Within r2SCAN+SOC, Ta3W5 in P4/mmm is found to have a formation energy from the elements of -0.11 eV atom⁻¹.